Crystal	Space group	Method	Calculated electronic band gap [eV]
Ga4In3N7	R3m	HSE06	1.69